Within LAK on r²SCAN geometries, an O atom (bonded to 1 Ga and 3 Zn; 3.28 Å from the defect) at an O vacancy (charge +2; the missing O was bonded to 2 In and 1 Ga; nearest metals In at 2.1 Å, In at 2.5 Å, Ga at 2.6 Å, Ga at 3.2 Å and Zn at 3.6 Å) in amorphous InGaZnO4 of low density (5.53 g/cm³) (remark: such values missed their lab check; a learned potential made the glass; includes a lasting rearrangement of the glass) is found to have a ¹⁷O quadrupole coupling constant (C_Q) of -2.35 MHz.